Simulation summary

According to r2SCAN+rVV10, PdAg₃Cl₈ (R3̄m, no. 166) has a ρλ figure of merit along the worst transport axis of 163 ×10⁻¹⁶ Ω m² and a degree of spin polarization of the current of -98 %. At the r2SCAN level, Ir₃YbB₂ (P6/mmm, no. 191) shows a ρλ figure of merit along the worst transport axis of 22.5 ×10⁻¹⁶ Ω m². At the r2SCAN+rVV10 level, Sr2Ni (C2/m) shows a ρλ figure of merit along the worst transport axis of 69.4 ×10⁻¹⁶ Ω m². According to r2SCAN+rVV10, Y₆Sb₃As₂Te (C2/m, no. 12) has a ρλ figure of merit along the worst transport axis of 44.6 ×10⁻¹⁶ Ω m². At the r2SCAN level, NiCoVS4 (Imma) shows a ρλ figure of merit along the worst transport axis of 29.2 ×10⁻¹⁶ Ω m² and a degree of spin polarization of the current of -3 %. At the r2SCAN level, Zn₄Mn (C2/m, no. 12) shows a ρλ figure of merit along the worst transport axis of 18.6 ×10⁻¹⁶ Ω m². According to r2SCAN, Rh₇La₂ (R3̄m, no. 166) has a ρλ figure of merit along the worst transport axis of 23.9 ×10⁻¹⁶ Ω m². At the r2SCAN level, CuPtPSe2 (Cmc21) shows a ρλ figure of merit along the worst transport axis of 223 ×10⁻¹⁶ Ω m². At the r2SCAN level, Co₂YLaGe₄ (Amm2, no. 38) shows a ρλ figure of merit along the worst transport axis of 56.0 ×10⁻¹⁶ Ω m². At the r2SCAN level, PtSr₃Ge₃ (C2/m, no. 12) shows a ρλ figure of merit along the worst transport axis of 77.6 ×10⁻¹⁶ Ω m². According to r2SCAN, Ru₃MgSc₄ (P4/mmm, no. 123) has a ρλ figure of merit along the worst transport axis of 20.6 ×10⁻¹⁶ Ω m². According to r2SCAN, Mg2ScTa3N6 (C2/m) has a ρλ figure of merit along the worst transport axis of 23.5 ×10⁻¹⁶ Ω m². At the r2SCAN level, Zr₄SbAsP₂ (P6̄m2, no. 187) shows a ρλ figure of merit along the worst transport axis of 65.1 ×10⁻¹⁶ Ω m². At the r2SCAN level, Ir₅Zr (Cmmm, no. 65) shows a ρλ figure of merit along the worst transport axis of 14.7 ×10⁻¹⁶ Ω m². At the r2SCAN level, LaFe2SiC (Cmcm) shows a ρλ figure of merit along the worst transport axis of 42.6 ×10⁻¹⁶ Ω m². At the r2SCAN level, Ga₃AuCa₃Ge₂ (P6̄2m, no. 189) shows a ρλ figure of merit along the worst transport axis of 39.2 ×10⁻¹⁶ Ω m².